Simulation summary

DFT (r2SCAN) run on Pd4AgAu2 (C2/m) finished: near-Fermi-level density of states (DOS, window half-width ≈ 0.4 eV) = 0.983 states/eV per atom, relative energy E_rel (reference: C2/c ordering) = -0.137 meV per atom